{"compound": "[Ce(NH₂OH)(H₂O)₇]3+ in water", "system": "dodecahedral, doublet, ligand bound by 1 O on N, protonated at amine N; ligand, in any protonation state: hydroxylamine", "method": "ωB97M-V/SMD//B3LYP-D4 with no outer waters", "Wiberg bond order from Ce to the ligand's O on N": 0.59, "smallest Wiberg bond order among the Ce–OH2 bonds": 0.26, "largest Ce–water Wiberg bond order": 0.32}